Simulation summary

rev-vdW-DF2//r²SCAN+rVV10 predicts that the reaction [CH3S]* + HfCl4 → Cl* + [CH3S]HfCl3 at a full inhibitor layer of methanethiol (bound by MeSH + OH* → CH3S* + H2O; 3.3 per nm²) on amorphous HfO2 with 6.7 OH per nm² (1.19 nm² cell) (remark: not checked against measurements; from a constrained structure, not a true saddle; one patch of a glass that a learned potential made; the constraint may raise the top; the products lie above the transition state) has a ΔE‡ relative to the separated reactants of -0.31 eV.